DFT results

1. CuPd(110)/baddeleyite-structured HfO$_2$($\bar{1}$11): r²SCAN+rVV10 interfacial separation 1.56 angstrom
2. La(001)/YSi(010): r²SCAN+rVV10 interfacial separation 2.63 angstrom
3. In(101)/LiGaO$_2$(100): r²SCAN+rVV10 interfacial separation 2.36 angstrom
4. Ag(111)/Li$_3$PO$_4$(010): r²SCAN+rVV10 interfacial separation 2.72 angstrom
5. Ir(111)/zinc blende-structured SiC(110): r²SCAN+rVV10 interfacial separation 1.90 angstrom
6. V(110) on SnO2(100) (rutile structure): r²SCAN+rVV10 (remark: the interface didn't stay intact) interfacial separation 1.13 angstrom
7. Ce(001)/VN(001): r²SCAN+rVV10 interfacial separation 2.28 angstrom
8. Mo(110)/tetragonal zirconia-structured ZrO$_2$(101): r²SCAN+rVV10 interfacial separation 1.51 angstrom